Calculated properties

crystal; system; functional; remark; Te 3d binding energy minus that of tellurium substituting for silicon in charge state +2 [eV]; initial-state Te 3d binding-energy shift with respect to the Te_Si defect with charge +2 [eV]; final-state component of the Te 3d CLS (vs. Te_Si with q = +2) [eV]
Si; nearest-neighbor N_Si–Te_Si pair, charge +1, atom: Te with 3 Si at 2.57 Å and 1 N at 3.11 Å, part of the defect; r2SCAN ΔSCF; "such values missed their lab check, which had only other elements; one k-point can split like atoms by about 0.3 eV"; -1.03; -1.16; 0.13